Computed values

At the PET-OMAD-S (machine-learned potential) level, GaAlP2 (space group P-4m2) shows a volume of 20.3 Å³/atom. At the GFN1-xTB (tight binding) level, trigonal InGaPAs (space group P3m1) (-1.6% biaxial strain in the (10-10) plane) shows a volume of 24.0 Å³/atom. According to PBEsol, trigonal HfZr2SnC4 (space group P3m1) has a volume of 15.9 Å³/atom. According to PBEsol, monoclinic HfTi5Mo2Ga4 (space group C2/m) (+0.8% biaxial strain in the (001) plane) has a volume of 15.9 Å³/atom. According to MS-B86bl, AuLi4 (space group I4/mmm) has a volume of 17.5 Å³/atom. At the SG4 level, orthorhombic Zr6MoW3 (space group Amm2) shows a volume of 19.1 Å³/atom. At the HSE06 level, trigonal Ga6P4AsSb (space group P3m1) shows a volume of 22.1 Å³/atom. At the rev-vdW-DF2 level, tetragonal CdSiN2 (space group I-4m2) shows a volume of 19.4 Å³/atom.